Computed values

We ran r²SCAN+rVV10 on triclinic MoH2F8 (P1) (temperature: 150, phases: crystal) and found that its volume of the crystal at 150 K, by ab initio dynamics is 12.70 Å³ per atom.
We ran r2SCAN on orthorhombic CuAl2PN4 (Pmn21) and found that its formation energy is -1.00 eV per atom.
When monoclinic LaNbV2Se5 (P21) is calculated with r²SCAN+rVV10, the formation energy is -1.38 eV per atom.
We ran r²SCAN+rVV10 on orthorhombic Cu2Hg2SnSe5 (C2221) and found that its volume is 25.2 Å³ per atom.
When tetragonal SrMn2Co2Al2Si2 (P4mm) is calculated with r2SCAN, the largest atomic moment is 3.23 μB, the magnetisation is 0.00 T, the size of the spin polarisation at Fermi level is 0.00 % and the lead of parallel spins over the best other order is -39 meV per magnetic atom.
We ran r²SCAN+rVV10 on monoclinic In2MoO6 (C2/c) and found that its volume is 12.3 Å³ per atom.
We ran r²SCAN+U on orthorhombic LiZn2CoMn2O8 (P212121) and found that its bulk modulus is 163 GPa.
We ran r²SCAN+rVV10 on Co2NbTe6 (R3m) and found that its formation energy is -0.22 eV per atom.
When FePb2Sb (C2/m) is calculated with r²SCAN+rVV10, the formation energy is 0.04 eV per atom.
When the (101) tetragonal AlPO4 surface (I41/amd) is calculated with r2SCAN, the surface energy is 0.37 J/m².
We ran HSE06, with r²SCAN's spin-orbit correction on triclinic Ga27As25N2 (P1) and found that its calculated band gap in the cell is 0.78 eV.
When Sr3Lu2Fe2Nb2As2N6S (Immm) is calculated with r2SCAN, the net magnetic moment is 0.00 μB per atom.
We ran r2SCAN on trigonal HfTi8PbSi2C6 (P3m1) and found that its density is 6.42 g/cm³, its energy above competing phases is 41 meV/atom, its cohesive energy is 6.52 eV/atom and its states at Fermi level is 0.39 per eV per atom.
When monoclinic BiScO4 (P2/c) is calculated with HSE06, the calculated least direct gap is 2.61 eV.
When monoclinic Cu3MnO4 (C2/m) is calculated with r²SCAN+U, the volume is 11.2 Å³ per atom.
We ran r²SCAN+U on rhombohedral Cu2FeSc3O7 (R3m) and found that its formation energy is -2.71 eV per atom.